Within HSE06, Ru_Fe (site 1 of 3) in rhombohedral FeGa (R-3m) (on 1 of 13 sublattice sites) (remark: doubtful) is found to have a total magnetization of the cell of 32.09 μ_B.
Within LDA, Zr substituting for In in ZnInAlTe4 (I-4) (1 in 5) is found to have a total magnetization of the cell of 0.926 μ_B and a maximum spin magnetic moment on a single atom of 0.654 μ_B.
Y_Sr in rhombohedral Ba2SrB2O6 (R-3m) (on 1 of 4 sublattice sites) was studied in PBEsol (remark: doubtful), where its total magnetization of the cell equals 0.480 μ_B and its maximum spin magnetic moment on a single atom equals 0.015 μ_B.
Zn_Ga (site 1 of 3) in monoclinic Ga3AlN3P (Pm) (on 1 of 12 sublattice sites) was studied in r2SCAN+D3(BJ)-ATM (remark: doubtful), where its total magnetization of the cell equals 0.233 μ_B and its maximum spin magnetic moment on a single atom equals 0.034 μ_B.